Calculated properties

formula; case; theory; Ta-O bond length of the newly formed bond in the product [angstrom]; N-Ti bond length of the newly formed bond in the product [angstrom]
bare anatase TiO2(101); reaction Ta(NMe2)5 → Ta(NMe2)4* + NMe2* (dissociative adsorption), 1.16 nm² cell; r2SCAN+rVV10; 2.06; 1.91